Computed values

InGaZnO4 (P2/m, no. 10), W-vacancy pair (W_In–V_Ga), Ga and Zn ordered in rows, charge +2, spin 1, on the In site with 6 O at a mean 2.19 Å, about C1 symmetry, nucleus: Zn with 4 O at 1.92 to 2.00 Å, 4.09 Å from the atom with the most spin / DD-PBE0 on HSE06 geometries (remark: the sign means little, as η is near 1) / C_Q(⁶⁷Zn): -12.3 MHz
wurtzite ZnO (P6_3mc, no. 186), Cu-N pair (Cu_Zn–N_O), charge +2, spin 1, about Cs symmetry, nucleus: Zn with 4 O at 1.92 to 2.11 Å, 2.72 Å from the atom with the most spin, mean of 2 alike / PBEsol on HSE06 geometries / C_Q(⁶⁷Zn): 32.4 MHz / Voronoi atomic spin population ρ: 0.016 electrons